Calculated properties

| formula | symmetry | theory | result |
|---|---|---|---|
| trigonal IrBi2 | #162 | DFT-r2SCAN | volume 26.0 Å³/atom |
| cubic RbAgHgF6 | #216 | DFT-r2SCAN | volume 17.8 Å³/atom |
| Sr4CaSb4 | Cmce | DFT-HSE06 | calculated band gap 0.50 eV |
| monoclinic RbFe2F7 | #8 | r2SCAN+U | formation energy -2.43 eV/atom |